Computed values

| formula | case | functional | entropy change from the isolated reactants at 298 K and 1 bar [J/(mol K)] | r(Pt–Si) for the extra bond linking the two reactants [Å] | Mayer bond order of the extra platinum–silicon bond connecting the two reactant fragments | r(Pt–H) for the extra bond linking the two reactants [Å] | Mayer bond order of the extra platinum–hydrogen bond connecting the two reactant fragments | Hirshfeld fragment charge (first reactant) [e] |
|---|---|---|---|---|---|---|---|---|
| product complex of the gas-phase silylation Pt(acac)2 + Si2H6 → Pt(SiH3)(acac) + SiH3OC(CH3)(CHC(CH3)(O)) | singlet; acac: acetylacetonate | ωB97X-D3(BJ) | -147.3 | 2.27 | 0.89 | 1.62 | 0.56 | -0.08 |